Compound	Space group	System	Functional	Remark	Result
MnFeAlB2 (manganese iron aluminum boride)	C2/m, monoclinic	-	r²SCAN	-	density of states within about 0.4 eV of the Fermi level 0.471 states/eV per atom; spin polarisation near the Fermi level -4.27 %; largest spin moment on one atom 1.387 μB; energy of mixing from Mn2AlB2 and Fe2AlB2 in the Cmmm structure 13.96 meV/atom
TaNb7N8	P-6m2	-	r2SCAN+D3(BJ)+SOC	-	computed band gap 0.00 eV
1T-NbS2	-	substitutional Pt impurity at the Nb site, 1 in 9	rev-vdW-DF2	-	density of states within about 0.4 eV of the Fermi level 0.492 states/eV per atom
CdSnZn2Te4 (cadmium tin zinc telluride)	I-4, tetragonal	(100) facet, 9.8 Å film	PBEsol	-	electron affinity 4.26 eV
CGa3N3Si	Pm, monoclinic	neutral C monovacancy, 32-atom cell, from the pure elements	MS-B86bl	doubtful: it includes the strain energy of another functional's geometry	formation energy 4.43 eV
Br4I2PdRb2	I4/mmm, tetragonal	-	B1WC	-	computed widest gap near the Fermi level 1.389 eV; computed gap between filled and empty levels 1.389 eV
intermetallic ScZrBi	I4/mmm, tetragonal	-	WC	-	density of states within about 0.4 eV of the Fermi level 0.977 states/eV per atom
SrReO3 (strontium rhenium oxide)	C2/m, monoclinic	substitutional vanadium impurity at the Re site, 1 in 6	HSE06	-	lattice constant a 12.68 Å; lattice constant b 5.745 Å; lattice constant c 4.291 Å; mean distance from the doped site to its 5 nearest neighbours 1.962 Å; change in volume per atom -0.514 %